{"compound": "ferroelectric orthorhombic hafnium(IV) oxide", "system": "pair made of a vacant O site and substitutional Mg on the Hf site, charge -1, spin 1/2, on the O site with 3 Hf at a mean 2.10 Å, about C1 symmetry, nucleus: Hf with 7 O at 2.04 to 2.27 Å, 3.52 Å from the atom with the most spin", "method": "PBEsol on HSE06 geometries", "remark": "hardly checked against measurements for such a metal; the electron may be partly the host's own; the orbital term is left out, and may be large; the isotropic part lacks core polarization", "isotropic hyperfine coupling constant of ¹⁷⁷Hf [MHz]": 25.6, "axial part (A∥ − A_iso)/2 of the ¹⁷⁷Hf hyperfine tensor [MHz]": 0.59}